Computed values

When substitutional B on the Zn site at the 180° domain wall lying in the (213̄0) plane of wurtzite ZnO (IDB* wall with one kink per 2.5 unit cells, moving by kink propagation, q = +1, wall area per defect 89 Å²) is calculated with PBEsol on r2SCAN+rVV10 geometries (remark: not checked against measurements; uncorrected for its images' field, which can attract the wall), the defect–domain-wall binding energy (positive = attractive) is 0.195 eV and the abs(ΔE) between the two domains is 0.001 eV.

We ran LDA on r2SCAN+rVV10 geometries on Mg in place of Zn paired with a vacancy of O at the 180° domain wall on (21-30) in wurtzite ZnO (an IDB* with a kink every 2½ cells, whose step moves those kinks, charge 0, defect at (0.333, 0.667, 0) and (-0.333, 0.333, 0) of the non-polar parent's cell, one defect per 89 Å² of wall) (remark: not checked against measurements) and found that its defect–domain-wall binding energy (positive = attractive) is 0.190 eV and its abs(ΔE) between the two domains is 0.000 eV.